ordered Hf0.5Zr0.5TaSi (I4mm) by HSE06 hybrid DFT → frequency of the lowest Γ-point optical mode (negative values denote imaginary frequencies) 112.8 cm⁻¹
V2MnFeRu4 (I4/mmm) by r2SCAN meta-GGA → frequency of the lowest Γ-point optical mode (negative values denote imaginary frequencies) 103.2 cm⁻¹
BeMg4Se5 (I-4) by MACE-MPA-0 (machine-learned potential) → bulk modulus 53 GPa
Ti2ZrMoN4 (P-6m2) by OFR2 → ΔHf -1.38 eV atom⁻¹